Computed values

Within r2SCAN+U, As1 Ca1 Mn1 O5 [No. 19] is found to have a mean Ca Bader volume of 12.3 Å^3, a mean Mn Bader volume of 7.9 Å^3, a mean As Bader volume of 7.5 Å^3 and a mean O Bader volume of 14.4 Å^3.
Ca3 Ga1 Ge2 [No. 62] was studied in r2SCAN, where its mean Ca Bader volume equals 15.9 Å^3, its mean Ga Bader volume equals 26.7 Å^3 and its mean Ge Bader volume equals 39.6 Å^3.
Within r2SCAN, Dy5Ge3C [P63/mcm] is found to have a mean Dy Bader volume of 17.5 Å^3, a mean Ge Bader volume of 32.0 Å^3 and a mean C Bader volume of 17.0 Å^3.
Within r2SCAN, Nb3VMn8 [P1] is found to have a mean Nb Bader volume of 16.4 Å^3, a mean V Bader volume of 12.8 Å^3 and a mean Mn Bader volume of 14.0 Å^3.
Within r2SCAN, Dy1 Ga1 Zn1 [No. 194] is found to have a mean Dy Bader volume of 17.6 Å^3, a mean Zn Bader volume of 18.9 Å^3 and a mean Ga Bader volume of 23.1 Å^3.
Ag3 Ca4 Si1 [No. 166] was studied in r2SCAN, where its mean Ca Bader volume equals 14.7 Å^3, its mean Ag Bader volume equals 32.8 Å^3 and its mean Si Bader volume equals 38.4 Å^3.
Al3 Fe1 V12 [No. 47] was studied in r2SCAN, where its mean V Bader volume equals 12.8 Å^3, its mean Fe Bader volume equals 16.3 Å^3 and its mean Al Bader volume equals 14.6 Å^3.
Within r2SCAN, ScMnGa2 [Cmcm] is found to have a mean Sc Bader volume of 11.9 Å^3, a mean Mn Bader volume of 15.6 Å^3 and a mean Ga Bader volume of 20.1 Å^3.
Within r2SCAN, Cs3 O4 P1 [No. 62] is found to have a mean Cs Bader volume of 34.2 Å^3, a mean P Bader volume of 2.9 Å^3 and a mean O Bader volume of 17.5 Å^3.
Within r2SCAN, Nb5 Pd1 Rh6 [No. 71] is found to have a mean Nb Bader volume of 13.3 Å^3, a mean Rh Bader volume of 17.1 Å^3 and a mean Pd Bader volume of 15.6 Å^3.
C8H8O2Se [No. 2] was studied in r2SCAN+rVV10, where its mean C Bader volume equals 9.2 Å^3, its mean H Bader volume equals 6.4 Å^3, its mean O Bader volume equals 15.5 Å^3 and its mean Se Bader volume equals 25.3 Å^3.
Within r2SCAN, La2Mo2N5 [P4/mmm] is found to have a mean La Bader volume of 18.2 Å^3, a mean Mo Bader volume of 12.0 Å^3 and a mean N Bader volume of 12.4 Å^3.
C10H16N4O7Zn [P-1] was studied in r2SCAN+rVV10, where its mean N Bader volume equals 15.8 Å^3, its mean H Bader volume equals 3.6 Å^3, its mean Zn Bader volume equals 11.1 Å^3, its mean C Bader volume equals 8.7 Å^3 and its mean O Bader volume equals 16.9 Å^3.
CuCd2(AsO4)2 [P-1] was studied in r2SCAN+U, where its mean Cu Bader volume equals 11.7 Å^3, its mean Cd Bader volume equals 15.8 Å^3, its mean As Bader volume equals 7.5 Å^3 and its mean O Bader volume equals 14.9 Å^3.
Within r2SCAN+rVV10, C13H15NO4 [No. 2] is found to have a mean C Bader volume of 9.2 Å^3, a mean H Bader volume of 6.5 Å^3, a mean O Bader volume of 14.4 Å^3 and a mean N Bader volume of 14.5 Å^3.
Within r2SCAN, Al2 Pt5 Sr1 [No. 71] is found to have a mean Sr Bader volume of 17.3 Å^3, a mean Pt Bader volume of 22.7 Å^3 and a mean Al Bader volume of 5.2 Å^3.